Compound & Symmetry & Functional & Other spins edge below the valence band top [eV] & Other spins edge above the conduction band bottom [eV] \\
\hline
Rb2CdNp3S8 & #8 & r2SCAN+rVV10 & 0.66 & 0.81 \\
K2Li2NpS4 & #12 & DFT-r2SCAN & 0.65 & 0.75 \\